Ti3Au2C2 (R-3m); r²SCAN+rVV10; energy of formation -0.79 eV/atom
AlN: AlN with 5 N added, in charge state +2, structure 969ba5; PBEsol; energy from the start 0.70 eV
Cs2CdSnO4 (I-4); DFT-r2SCAN; volume 21.2 Å³/atom
pyrite-type tin dioxide; DFT-r2SCAN; net moment 0.00 μB/atom
CsLiWO4 (F-43m); DFT-r2SCAN; energy of formation -2.42 eV/atom
W2P3 (C2/m), (100) surface; PET-MAD, on a structure that it relaxed and DFT didn't; adsorption energy of H by a learned potential, which relaxed the structure -0.49 eV; adsorption energy of S by a learned potential, which relaxed the structure -0.84 eV; adsorption energy of H less that of S by a learned potential, which relaxed the structure 0.36 eV
cubic strontium fluoride (Fm-3m); r²SCAN+U; energy of formation -4.25 eV/atom; vs experiment: formation enthalpy = -289 kcal/mol (298 K)
manganese(II) chloride (Pmmn); r²SCAN+rVV10; calculated band gap 3.25 eV
GaAs with 32% AlAs, doped with 10^17.4 cm⁻³ Be, grown at 700 °C with anion share 0.5; HSE (33% exact exchange) defect energies in mass action; log10 of the holes per cm³ 17.35; supersaturation -0.729 eV
ZrCuAuSn (P6_3mc); DFT-r2SCAN; volume 18.6 Å³/atom
Ca2MgGe2 (P4/mbm), (2 0 1) face; PET-MAD (on structures that it relaxed, not DFT); barrier to splitting gaseous NH3 by a learned potential, which relaxed the structures 0.13 eV; barrier to splitting adsorbed NH3 by a learned potential, which relaxed the structures 0.97 eV
Ti electrode on InP(110) with a spacer of MgS 2 planes thick; PBE; electron barrier 0.555 eV; log10 of the density of mid-gap states 12.85 per eV and cm²; work of separation 1.12 J/m²